{"compound": "PbSiC₂", "space_group": "P-4m2", "method": "HSE06@PBE", "theoretical bandgap [eV]": 1.66}